vacuum-separated ZrO₂ (111) slab containing 2 cation planes and constructed from the non-centrosymmetric orthorhombic structure (space group Pca2_1), polarized along c, with OH⁻ and H⁺ bound to the positive and negative surfaces respectively, each at a coverage of 1 per 46 Å² / PBEsol on r²SCAN+rVV10 geometries (remark: not checked against measurements; sensitive to the arrangement of H) / ΔE_vac (P+ surface minus P− surface) 0.31 eV
vacuum-separated HfO₂ (111) slab containing 8 cation planes and constructed from the non-centrosymmetric orthorhombic structure (space group Pca2_1), polarized along c, with OH⁻ and H⁺ bound to the positive and negative surfaces respectively, each at a coverage of 1 per 45 Å² / LDA on r²SCAN+rVV10 geometries (remark: not checked against measurements; sensitive to the arrangement of H) / ΔE_vac (P+ surface minus P− surface) 0.62 eV
vacuum-separated Hf₀.₅Zr₀.₅O₂ (011) slab containing 8 cation planes and constructed from the non-centrosymmetric orthorhombic structure (space group Pca2_1), c-axis polarization, plane-by-plane Hf/Zr alternation, 1 extra Cl⁻ on the + surface and as many extra H⁺ on the − surface per 37 Å² cell / r²SCAN on r²SCAN+rVV10 geometries (remark: not checked against measurements; sensitive to the arrangement of H) / ΔE_vac (P+ surface minus P− surface) 2.67 eV